Within DFT (PBEsol), polar Pca2₁ Hf0.5Zr0.5O2 containing Sr on 3.12% of cation sites together with compensating O-site vacancies on 1.56% of O sites (clamped to the polar phase's (111) plane at -2% biaxial strain, in its own lowest orientation, one quasi-random Zr16Hf15SrO63 cell) (remark: not checked against measurements) is found to have a relative energy with respect to the ferroelectric Pca2_1 film of 0.0 meV per formula unit.